Within GGA-PBE, a neutral Si vacancy (site 2 of 4) in Ti3IrSi4 (space group Pm) (32-atom cell, from the pure elements) is found to have a defect formation enthalpy ΔH_f of 1.17 eV. Within PBE+D3, InGaAl4N6 (space group Cm) is found to have an electron band mass of 0.26 m0.